DFT results

When the initial uptake of bis(ethylcyclopentadienyl)ruthenium after the inhibitor 1-octanethiol (100 Pa; a full layer wherever it stays) on bare Cu(111) vs. methylated amorphous SiO₂ standing in for SiOCH, σ(Si-CH₃) = 2.8 nm⁻², σ(OH) = 1.4 nm⁻² (at 10 Pa precursor) is calculated with transition-state theory on optB88-vdW//r2SCAN+rVV10 (no better than guessing on published processes) (remark: r2SCAN+rVV10 missed its lab check on sticking probabilities; first steps on ideal surfaces, not a film's selectivity; one patch of a glass that a learned potential made; the limits are for a further step that takes 1 s or no time; the slab may have a lower form; this approach missed its lab check on selectivity; uptake on Cu(111) is rough; uptake on SiOCH may be too high), the lower limit of log_10[R_uptake(Cu(111))/R_uptake(SiOCH)] at 150 °C is -92.7, the lower limit of log_10[R_uptake(Cu(111))/R_uptake(SiOCH)] at 250 °C is -72.8, the log10(uptake rate on Cu(111) / uptake rate on SiOCH) at 150 °C, upper limit is -83.3 and the log10(uptake rate on Cu(111) / uptake rate on SiOCH) at 250 °C, upper limit is -68.2.